Calculated properties

alpha-alumina in R-3c, No. 167, vacancy–carbon defect pair (V_O–C_Al), spin-1/2 center with charge 0 and roughly C1 symmetry by DD-PBE0 on HSE06 geometries (remark: this charge is never the stable one) -> sum of Al atomic spin populations 0.06 electrons, sum of C atomic spin populations 0.76 electrons, sum of O atomic spin populations 0.17 electrons